formula  symmetry  case  functional  remark  result
amorphous indium gallium zinc oxide with an atomic ratio of In:Ga:Zn = 1:1:2  -  Ga atom (bonded to 4 O; 4.00 Å from the defect) at an O vacancy holding two H (charge 0; as two H on metals; the missing O was bonded to 2 In and 2 Zn; nearest metals Zn at 1.8 Å, In at 2.2 Å, In at 2.4 Å, Zn at 2.6 Å and Ga at 3.3 Å)  r²SCAN  such values missed their lab check; a learned potential made the glass  quadrupole interaction constant C_Q of the ⁷¹Ga nucleus 15.5 MHz; asymmetry η_Q of the quadrupole coupling tensor 0.78
H₂O₂-induced Zr–N bond breaking without O–O dissociation at an oxidized zirconium nitride surface in water (cluster model: ZrF₃-NHZr(OH)₃)  -  extra explicit waters: 3, etchant: 1 M, path: new group binds to the metal first  ωB97M-V/SMD//B3LYP-D4  this method missed its lab check; includes the metal's uptake of water; the metal may hold too few waters; forms with a further bridge, which can be much lower, were left out  Gibbs free energy of the first intermediate (bond intact, new non-water ligand on the metal) relative to the separated reactants at 25 °C -163.4 kJ mol⁻¹; ΔG of the second intermediate vs. separated reactants (bond intact, new ligand other than H2O on the metal, 25 °C) -194.2 kJ mol⁻¹; Gibbs free energy change from the isolated reactants to the third transition state (coupled Zr-N cleavage and H transfer) at 25 °C -126.0 kJ mol⁻¹
a-InGaO (In:Ga = 1:5)  -  O atom (bonded to 3 Ga at 1.86 to 1.96 Å) (the lower in coupling of 2 such), quenched structure 7, no defects  r²SCAN  such values missed their lab check; a learned potential made the glass  ¹⁷O quadrupolar coupling constant C_Q 5.02 MHz; asymmetry η_Q of the quadrupole coupling tensor 0.31
a-GaZnO (Ga:Zn = 5:1)  -  O atom (neighbours Ga at 1.81 Å (which has 4 O), Ga at 1.90 Å (3 O), Zn at 1.96 Å (4 O); 3.1 Å from the defect) at an O vacancy (charge 0; the missing O was bonded to 3 Ga; nearest metals Ga at 1.5 Å, Ga at 1.5 Å, Ga at 2.4 Å, Ga at 2.9 Å and Ga at 3.3 Å)  r²SCAN with half a core hole  such values missed their lab check; a learned potential made the glass  O K-edge XANES onset shift (same atom, with defect minus without) -0.49 eV; change in oxygen K-edge X-ray absorption centroid energy from that of the same atom without the defect -0.01 eV
anatase (TiO₂)  -  N atom occupying an O lattice site (N_O), total magnetization (μB): 1 for q = 0, 0 for q = -1  DD-r²SCAN  one charge is never the lowest (negative U); the host also self-traps holes; such barriers missed their lab check, and real ones can be far lower  classical h⁺ capture barrier (CCD curve crossing, q_initial = -1) 0.16 eV; Marcus barrier for hole capture in charge state -1 0.12 eV
4H-SiC  -  Sc–F defect pair (Sc_Si–F_C), 4H polytype, charge 0, C1 but nearly Cs symmetry, atom: the defect's F, with 1 Si and 1 Sc as neighbours  HSE06 at r²SCAN's lattice  -  ω_E (stiffest axis, all other atoms clamped) 700 1/cm
Ni_i in amorphous MgAl₂O₄  -  mean of per-cell minimum-energy sites  HSE06 on r²SCAN geometries  not checked against measurements; a learned potential made the glass  (2+/1+) CTL above the VBM 2.53 eV
amorphous SiO2 on amorphous InGaZnO4  -  O atom (bonded to 1 H at 0.96 Å, 2 Zn at 2.07 to 2.16 Å and 1 In at 2.32 Å; bonded to the added H; 2.7 Å into the amorphous InGaZnO4 from the interface) at an O vacancy with added H (charge +3; 3.0 Å into the amorphous InGaZnO4 from the interface) in a stack  r²SCAN ΔSCF on HSE06 geometries  atoms' shifts narrowly missed their lab check; one small model of the interface; includes a wider rearrangement of the stack; an unsure alignment; atoms move off their sites; the passivant doesn't stay bonded at the defect  O 1s chemical shift relative to the same atom in the absence of the defect 1.93 eV
V single atom on defective free-standing 1H-WSe₂ monolayer with a seven-atom vacancy (1 W + its 6 Se neighbours)  -  -  RPBE on r²SCAN+rVV10 geometries  the same calculation in r2SCAN+rVV10 missed its lab check; includes a lasting relaxation of the sheet; the empty opening is metastable  E_b at the lowest-energy site, relative to the free atom (positive = bound) 6.00 eV; saddle-point energy for permeation relative to the free atom -5.36 eV; energy at the most stable site relative to an adatom on the pristine sheet -4.84 eV; energy at the top of the pass-through path measured from the adatom state on the pristine monolayer -4.21 eV
Zn substituting for Co at the coincidence interface of Si-terminated CoSi2(111) with β-Si3N4(0001)  -  one solute atom per 0.49 nm², matched at 4:1 surface cells, rotated by 0°, Si3N4 strained by -1.2% and -1.2%  GGA-PBEsol  not checked against measurements; an idealized interface, with no sites tried inside the Si3N4; depends on the coverage, as the cell is narrow  minimum segregation energy over all sites, relative to a substitutional site in bulk CoSi₂ (negative if bound) -0.83 eV
hexagonal MoP  P6̄m2  vacancy-mediated Ir diffusion, substituting for Mo, as a complex with a vacant Mo site  RPBE on r²SCAN geometries  the same calculation in r2SCAN missed its lab check; a structure wasn't relaxed in its final electronic state; a saddle isn't fully relaxed; an upper bound  activation energy of diffusion at a fixed vacancy concentration 3.43 eV
AlN(0001), with three F for every four top Al atoms  -  O atom (bonded to Mo, and to Al of the surface; one of 2 alike) of intact adsorbed MoO2Cl2, coverage 1.00 per nm²  r²SCAN+rVV10  the slab has an unscreened polarization field; a bond of the surface opens  bonded O–Mo distance 1.74 angstrom; adsorbate–substrate bond distance d(O–Al) 1.87 angstrom; height relative to the topmost heavy atom of the surface before adsorption 0.1 angstrom
amorphous indium gallium zinc oxide with an atomic ratio of In:Ga:Zn = 4:1:1  -  20 O atoms (those within 4 Å of the defect) at an O vacancy with one H 3.5 Å away (charge -1; as H on metal; the missing O was bonded to 2 In and 1 Ga; the metals nearest to the vacant site are In at 1.7 Å, In at 1.8 Å, In at 2.1 Å, In at 3.0 Å and In at 3.6 Å)  r²SCAN  not checked against measurements; a learned potential made the glass; it may ionize in a larger cell; metals trap two of the electrons, and in HSE06 such forms are almost never as stable as charge +1; without the cell's charged background, about 0.2 eV higher per unit of positive charge  average initial-state O 1s core-level binding energy shift relative to the same atoms in the defect-free structure -0.05 eV
gaseous ScCl2(OSiMe3)  -  name: dichloro(trimethylsiloxo)scandium  ωB97M-V//ωB97X-D3(BJ)  not checked against measurements  VIE 10.40 eV; adiabatic ionisation energy 9.35 eV; VEA 1.05 eV; EA (adiabatic) 1.43 eV; E(neutral) − E(anion) at the anion's equilibrium geometry 1.75 eV
low-density amorphous InGaZnO₄ (5.24 g/cm³)  -  Zn atom (bonded to 3 O; to 4 O without the defect; 3.61 Å from the defect) at interstitial H (charge -1; as a hydroxyl; nearest metals Zn at 2.6 Å, In at 2.7 Å, Ga at 3.4 Å, Ga at 3.5 Å and Zn at 3.6 Å)  HSE06 on r²SCAN geometries  such values missed their lab check; a learned potential made the glass; metals trap two of the electrons, and in HSE06 such forms are almost never as stable as charge +1; includes a lasting rearrangement of the glass  ⁶⁷Zn quadrupole coupling C_Q (eQV_zz/h) 53.4 MHz
the reaction Sc(acac)3* → Sc(CH3C(O)CHC(CH2)O)(acac)2* + H* on Al/Sc-terminated Al3Sc(111) precovered with 2.5 CH3CH(CH2)CH3 per nm²  -  2.03 nm² cell, acac: acetylacetonate  harmonic transition-state theory on r²SCAN+rVV10//rev-vdW-DF2  the same calculation in rev-vdW-DF2 missed its lab check on clean surfaces' barriers; may be too fast, as any rise to the separated fragments isn't counted  log10 of the forward rate coefficient in s⁻¹ at 200 °C 2.6; log10 of the forward rate coefficient in s⁻¹ at 300 °C 4.4; log10 of the forward rate coefficient in s⁻¹ at 400 °C 5.8; base-10 logarithm of the reaction probability per incident gas molecule at 300 °C, if not blocked by the layer 0.0
missing Si atom near the SiO₂/4H-SiC(11̄00) interface  -  4H-SiC side of interface 2, 0.2 Å deep, C_3O_1 site  TASK  one site in one model; the same calculation in HSE06 missed its lab check  effective correlation energy U (negative for negative-U behavior), charge state -3 0.62 eV
a-InZnO (In:Zn = 2:1)  -  O atom (bonded to 4 In; 2.98 Å from the defect) at interstitial H (charge -1; as H on metal; nearest metals In at 1.9 Å, In at 2.0 Å, Zn at 2.9 Å, In at 3.1 Å and In at 3.1 Å)  LAK on r²SCAN geometries  such values missed their lab check; a learned potential made the glass; usually not the lowest form at this charge; the sign means little, as η is near 1  ¹⁷O quadrupolar coupling constant C_Q -1.66 MHz
amorphous indium gallium zinc oxide with an atomic ratio of In:Ga:Zn = 1:2:1  -  O atom (of a hydroxyl; neighbours Ga at 1.88 Å (which has 4 O), In at 2.11 Å (4 O); H at 1.005 Å; 1.0 Å from the defect) at interstitial H (charge +1; as a hydroxyl; nearest metals Ga at 2.4 Å, Ga at 2.5 Å, In at 2.6 Å, Ga at 2.7 Å and In at 3.0 Å)  LAK with a full core hole on r²SCAN geometries  such values missed their lab check; a learned potential made the glass  O K-edge XANES onset shift (same atom, with defect minus without) 2.13 eV; change in oxygen K-edge X-ray absorption centroid energy from that of the same atom without the defect 1.28 eV
a-GaZnO (Ga:Zn = 2:1)  -  Zn atom (with a share of the trapped electrons; neighbours O at 1.89, 1.98 and 2.48 Å; nearest metal Ga at 2.30 Å; 4.29 Å from the defect) at an O vacancy holding one H (charge -1; as H on metal; the missing O was bonded to 3 Ga; nearest metals Ga at 1.5 Å, Ga at 2.0 Å, Zn at 2.7 Å, Ga at 2.8 Å and Zn at 3.4 Å)  r²SCAN  a learned potential made the glass; metals trap two of the electrons  number of s electrons gained within the atom's sphere on introducing the defect 0.19
amorphous indium gallium zinc oxide with an atomic ratio of In:Ga:Zn = 2:3:1  -  O atom (neighbours Zn at 1.97 Å (which has 5 O), Ga at 1.98 Å (5 O), In at 2.24 Å (5 O), In at 2.41 Å (5 O)), pristine structure from quench run 4, 1 eV line broadening, absolute energy scale set by the measured peak of ZnO  r²SCAN with half a core hole  such values missed their lab check; a learned potential made the glass  O K-edge onset energy (σ = 0.25 Mb) 531.59 eV; O K-edge XAS centroid (528–548 eV) 538.75 eV; O K-edge XANES peak energy (peak 1 of 4) 533.4 eV; energy of the 2nd of 4 maxima in the oxygen K-edge X-ray absorption spectrum 536.8 eV; O K-edge XANES peak position (peak 3 of 4) 539.5 eV; O K-edge XANES peak energy (peak 4 of 4) 544.3 eV
HfZrO₄  Pc  Sr atom occupying a Hf lattice site (Sr_Hf), polar orthorhombic phase, Hf and Zr in alternate (001) planes, charge 0, atom: O with 1 O at 1.49 Å, 1 Hf at 2.13 Å, 1 Zr at 2.19 Å and 1 Sr at 2.61 Å, 2.6 Å from the defect  r²SCAN  -  ground-state partial charge on oxygen from Bader analysis -0.74 e; Δq_Bader(O) relative to the pristine bulk 0.58 e
clean Ir(111)  -  ordered monolayer of the thiol C6HF5S (R-SH → RS* + ½ H2, R = pentafluorophenyl)  rev-vdW-DF2  this kind of calculation missed its lab check; at one density or more, a ring has leant over, and binds through its carbons  grafting density giving the lowest per-molecule energy (of 2.62, 3.14 and 3.93) 2.62 molecules/nm²
amorphous In-Ga-Zn oxide (In:Ga:Zn = 1:4:1)  -  In atom (bonded to 6 O; 2.52 Å from the defect) at interstitial H (charge +1; as a hydroxyl; nearest metals Ga at 2.3 Å, In at 2.5 Å, In at 2.5 Å, Ga at 2.6 Å and Ga at 2.8 Å)  r²SCAN  not checked against measurements; a learned potential made the glass; without the cell's charged background, about 0.2 eV higher per unit of positive charge; with the core hole its sign may differ  initial-state In 1s core-level binding energy shift relative to the In average in the defect-free film 0.16 eV; initial-state chemical shift of the In 1s XPS binding energy from the same atom's defect-free value 0.23 eV